Simulation summary

DFT-r2SCAN predicts that an O atom (bonded to 2 In and 1 Zn; 3.95 Å from the defect) at an O vacancy holding one H (charge -1; as H on metal; the missing O was bonded to 1 In, 1 Ga and 1 Zn; nearest metals Zn at 1.6 Å, Ga at 2.0 Å, In at 2.5 Å, Ga at 3.2 Å and Zn at 3.7 Å) in low-density non-crystalline InGaZnO4 (mass density 4.75 g/cm³) (remark: such values missed their lab check; a learned potential made the glass; metals trap two of the electrons, and in HSE06 such forms are almost never as stable as charge +1) has an electric quadrupole coupling constant C_Q of the O-17 nucleus of 4.58 MHz and an electric field gradient asymmetry parameter of 0.41.
HSE06 on r2SCAN geometries gives an O atom (bonded to 1 In and 3 Ga at 1.87 to 2.53 Å) in In-Ga-O in the amorphous phase (In:Ga at. ratio 1:2) (defect-free, melt-quenched sample 1) (remark: such values missed their lab check; a learned potential made the glass) an electric quadrupole coupling constant C_Q of the O-17 nucleus of 4.24 MHz.